DFT results

•C≡Si3 defect near the SiO2/4H-SiC(11-20) interface, 0.8 Å into the 4H-SiC from interface 1, total charge 0, reaction: C• + H2 → C-H + H
functional: r2SCAN+rVV10
remark: one path at one site in one model; the same calculation in HSE06 missed its lab check
energy of the initial state relative to the neutral dangling bond alone and H2 in the gas: 0.11 eV
energy of the transition state relative to the neutral dangling bond alone and H2 in the gas: 0.45 eV
energy of the final state relative to the neutral dangling bond alone and H2 in the gas: 0.07 eV
reaction energy from separated reactants to separated products: 0.21 eV